Relaxed structures from a DFT study of C on N's site next to Ca on Al's site in AlN (P63mc)

They can include metastable forms, forms that only their symmetry keeps from distorting, and reference structures, such as a clean host or a free molecule. Many lattices were held, and may come from another functional. Learned potentials proposed many of the starting structures, and made any amorphous part.

A supercell with the defect (79 Al, 1 C, 1 Ca and 79 N atoms), relaxed in r2SCAN:
160
Lattice="-12.4285 0 0 6.2142 -5.3817 9.9579 -1.5536 13.4542 0" pbc="T T T"
Al -6.215 1.796 0.008
Al -3.108 1.805 0.015
Al -4.662 4.488 0.001
Al -9.312 7.181 0.015
Al -7.762 9.871 0.004
Al -4.664 9.856 0.021
Al -1.548 9.867 0.012
Al -12.425 12.559 0.004
Al -9.324 12.558 0.01
Al -6.224 12.562 0.022
N -10.875 4.435 1.825
N -0.04 7.201 1.823
N -10.875 -0.889 1.901
N -7.767 -0.9 1.906
N -4.661 -0.891 1.913
N -1.558 -0.897 1.887
N -9.317 1.786 1.897
N -6.212 1.788 1.902
N -3.109 1.803 1.911
N 0 1.788 1.897
N -7.765 4.458 1.874
N -4.66 4.486 1.902
N -1.548 4.488 1.892
N -6.197 7.181 1.877
N -3.11 7.176 1.895
N -10.895 9.88 1.874
N -7.751 9.877 1.884
N -4.66 9.859 1.915
N -1.556 9.868 1.908
N -9.323 7.174 1.956
Al -10.935 6.244 2.299
Al -10.874 0.899 2.486
Al -7.763 0.894 2.491
Al -4.657 0.899 2.497
Al -1.557 0.892 2.476
Al -9.319 3.581 2.474
Al -6.209 3.578 2.493
Al -3.104 3.593 2.491
Al 0.001 3.576 2.462
Al -7.715 6.245 2.473
Al -4.658 6.279 2.491
Al -1.556 6.285 2.458
Al -9.324 9.032 2.478
Al -6.217 8.965 2.493
Al -3.106 8.969 2.49
Al -0.002 8.975 2.481
Al -10.881 11.669 2.492
Al -7.762 11.664 2.502
Al -4.659 11.661 2.483
Al -1.558 11.669 2.477
C 1.102 6.033 4.25
N -7.554 6.147 4.309
N -9.332 9.216 4.314
N -6.187 -1.758 4.397
N -3.102 -1.798 4.39
N -0.006 -1.771 4.383
N -9.346 -1.737 4.387
N -7.754 0.895 4.39
N -4.64 0.896 4.395
N -1.559 0.894 4.382
N 1.551 0.916 4.389
N -6.174 3.54 4.391
N -9.299 3.569 4.386
N -3.093 3.591 4.391
N -0.024 3.558 4.372
N -4.614 6.275 4.387
N -1.561 6.274 4.369
N -6.217 8.963 4.391
N -3.099 8.974 4.392
N -0.009 9.013 4.393
Ca -9.467 7.087 4.841
Al -7.763 -0.898 4.972
Al -4.643 -0.889 4.982
Al -1.56 -0.895 4.975
Al 1.541 -0.873 4.979
Al -9.303 1.775 4.978
Al -6.194 1.77 4.985
Al -3.102 1.799 4.978
Al -0.014 1.763 4.981
Al -7.711 4.446 4.976
Al -4.649 4.482 4.975
Al -1.553 4.483 4.987
Al -6.186 7.159 4.977
Al -3.116 7.192 4.987
Al -7.767 9.898 4.975
Al -4.666 9.863 4.973
Al -1.566 9.904 4.98
Al 1.55 9.937 4.982
Al 1.551 4.318 5.053
Al -0.133 7.279 5.068
N -6.217 -3.591 6.878
N -3.107 -3.596 6.872
N -0.002 -3.579 6.88
N 3.101 -3.577 6.886
N -7.77 -0.899 6.871
N -4.655 -0.896 6.887
N -1.553 -0.894 6.875
N 1.549 -0.889 6.878
N -6.207 1.786 6.888
N -3.102 1.798 6.881
N -0.005 1.793 6.877
N 3.109 1.793 6.875
N -7.764 4.478 6.877
N -4.652 4.487 6.876
N -1.547 4.491 6.884
N 1.559 4.459 6.922
N -6.213 7.17 6.88
N -3.101 7.178 6.878
N -0.02 7.199 6.933
N 3.088 7.164 7.091
Al -6.219 -1.801 7.454
Al -3.102 -1.804 7.454
Al 0.001 -1.787 7.469
Al 3.105 -1.786 7.47
Al -7.769 0.89 7.457
Al -4.651 0.896 7.472
Al -1.557 0.895 7.473
Al 1.555 0.9 7.467
Al -6.209 3.592 7.457
Al -3.105 3.589 7.472
Al -0.007 3.579 7.491
Al 3.127 3.581 7.492
Al -7.771 6.277 7.495
Al -4.662 6.282 7.468
Al -1.565 6.281 7.498
Al 1.538 6.27 7.533
Al -6.22 8.964 7.462
Al -3.106 8.973 7.471
Al 0.001 8.996 7.5
Al 3.102 8.968 7.495
N -6.223 -1.798 9.349
N -3.097 -1.808 9.345
N 4.65 0.892 9.349
N -6.215 3.598 9.346
N -4.661 -4.485 9.365
N -1.55 -4.486 9.369
N 1.554 -4.477 9.39
N 4.654 -4.461 9.398
N 0.004 -1.794 9.364
N 3.102 -1.786 9.37
N -4.654 0.898 9.383
N -1.556 0.895 9.376
N 1.554 0.898 9.362
N -3.105 3.587 9.376
N -0.003 3.583 9.373
N 3.112 3.587 9.384
N -7.749 6.268 9.397
N -4.656 6.285 9.364
N -1.56 6.281 9.382
N 1.523 6.261 9.419
Al -4.658 -0.926 9.902
Al -1.553 -0.91 9.946
Al 4.66 -0.898 9.946
Al -6.234 1.808 9.902
Al -4.668 4.493 9.946
Al 3.104 7.176 9.924
Al -6.215 -3.588 9.956
Al -3.106 -3.595 9.954
Al 0.005 1.793 9.954
Al 3.105 1.792 9.957
